{"compound": "RuIrP", "space_group": "F-43m, no. 216", "method": "r2SCAN", "shear modulus G [GPa]": 83, "Young's modulus (Y) [GPa]": 228}
{"compound": "V2SiP", "space_group": "Pmn2_1, no. 31", "method": "r2SCAN", "shear modulus G [GPa]": 117, "Young's modulus (Y) [GPa]": 278}
{"compound": "Ti2NiCu", "space_group": "Pmmn", "lab value": "Ti2NiCu (amorphous): Young's modulus 93 GPa", "method": "PBE", "shear modulus G [GPa]": 26, "Young's modulus (Y) [GPa]": 73}
{"compound": "NiPdGe", "space_group": "P4/nmm", "method": "r2SCAN", "shear modulus G [GPa]": 58, "Young's modulus (Y) [GPa]": 156}
{"compound": "NaCeTi2O6", "space_group": "Pmc2_1, no. 26", "method": "PBE", "shear modulus G [GPa]": 79.9, "Young's modulus (Y) [GPa]": 204}
{"compound": "Ruddlesden–Popper LiLaTiO4", "method": "r2SCAN", "shear modulus G [GPa]": 60, "Young's modulus (Y) [GPa]": 155}
{"compound": "BP3N6", "space_group": "P1", "method": "r2SCAN", "shear modulus G [GPa]": 142, "Young's modulus (Y) [GPa]": 332}
{"compound": "Mg3UN4", "space_group": "I4/mmm, no. 139", "method": "r2SCAN", "shear modulus G [GPa]": 106, "Young's modulus (Y) [GPa]": 261}
{"compound": "Na2Pb(CO3)2", "space_group": "R-3, no. 148", "method": "r2SCAN", "shear modulus G [GPa]": 23.6, "Young's modulus (Y) [GPa]": 62}
{"compound": "W3CrB2", "space_group": "Fmm2, no. 42", "system": "spin polarization neglected", "method": "r2SCAN", "shear modulus G [GPa]": 179, "Young's modulus (Y) [GPa]": 456}
{"compound": "Mg2IrPt2Al", "space_group": "P4mm, no. 99", "method": "r2SCAN", "shear modulus G [GPa]": 78.2, "Young's modulus (Y) [GPa]": 202}
{"compound": "InGaS2", "space_group": "P2/m", "method": "r2SCAN", "shear modulus G [GPa]": 15, "Young's modulus (Y) [GPa]": 38}
{"compound": "Cu3Ga", "space_group": "Pm-3m, no. 221", "method": "r2SCAN", "shear modulus G [GPa]": 44, "Young's modulus (Y) [GPa]": 121}
{"compound": "pyrite-type NiSe2", "space_group": "Pa-3", "method": "PBE", "shear modulus G [GPa]": 39, "Young's modulus (Y) [GPa]": 102}
{"compound": "Pt5ZnSi", "space_group": "P4/mmm, no. 123", "method": "r2SCAN", "shear modulus G [GPa]": 79, "Young's modulus (Y) [GPa]": 212}
{"compound": "TiMnPdAl", "space_group": "F-43m, no. 216", "method": "r2SCAN", "shear modulus G [GPa]": 30, "Young's modulus (Y) [GPa]": 83}
{"compound": "CsNaO", "space_group": "R-3m, no. 166", "method": "r²SCAN+rVV10", "shear modulus G [GPa]": 10.3, "Young's modulus (Y) [GPa]": 26.4}
{"compound": "2H-MoS2", "space_group": "P63/mmc", "lab value": "Young's modulus 330 GPa (suspended thin sheets, average)", "method": "r²SCAN+rVV10", "shear modulus G [GPa]": 39.5, "Young's modulus (Y) [GPa]": 96.5}
{"compound": "L21 ScCo2Sn", "method": "r2SCAN", "shear modulus G [GPa]": 87, "Young's modulus (Y) [GPa]": 213}
{"compound": "NaCrTiO4", "space_group": "P21/m", "method": "r2SCAN", "shear modulus G [GPa]": 45, "Young's modulus (Y) [GPa]": 116}
{"compound": "manganese(III) phosphate", "space_group": "C222_1, no. 20", "method": "r²SCAN+rVV10", "shear modulus G [GPa]": 26.3, "Young's modulus (Y) [GPa]": 63}
{"compound": "Co4Be3Si", "space_group": "I4/mmm, no. 139", "method": "r2SCAN", "shear modulus G [GPa]": 159, "Young's modulus (Y) [GPa]": 387}
{"compound": "Nd2ZnAl", "space_group": "Fm-3m, no. 225", "method": "r2SCAN", "shear modulus G [GPa]": 32, "Young's modulus (Y) [GPa]": 80}
{"compound": "Gd3Pd6Si4", "space_group": "Cmmm, no. 65", "method": "r2SCAN", "shear modulus G [GPa]": 37.4, "Young's modulus (Y) [GPa]": 102}
{"compound": "antifluorite K2ReBr6", "space_group": "Fm-3m", "method": "r²SCAN+rVV10", "shear modulus G [GPa]": 10, "Young's modulus (Y) [GPa]": 24}
{"compound": "Rh4Pt4In2P", "space_group": "P4/mmm", "method": "r2SCAN", "shear modulus G [GPa]": 76, "Young's modulus (Y) [GPa]": 204}
{"compound": "W2Pt6In2P", "space_group": "P4/mmm", "method": "r2SCAN", "shear modulus G [GPa]": 61, "Young's modulus (Y) [GPa]": 167}
{"compound": "Nb13Sb3", "space_group": "Fm-3", "method": "PBE", "shear modulus G [GPa]": 76, "Young's modulus (Y) [GPa]": 198}
{"compound": "SrLa2Se4", "space_group": "I-42d, no. 122", "method": "r²SCAN+rVV10", "shear modulus G [GPa]": 34, "Young's modulus (Y) [GPa]": 87}
{"compound": "Rb3LiPb2O6", "space_group": "C2/m", "method": "r²SCAN+rVV10", "shear modulus G [GPa]": 37, "Young's modulus (Y) [GPa]": 96}
{"compound": "TaWRe", "space_group": "P4mm, no. 99", "method": "r2SCAN", "shear modulus G [GPa]": 150, "Young's modulus (Y) [GPa]": 386}
{"compound": "La3Al4B12", "space_group": "P4/mmm, no. 123", "method": "PBE", "shear modulus G [GPa]": 77, "Young's modulus (Y) [GPa]": 193}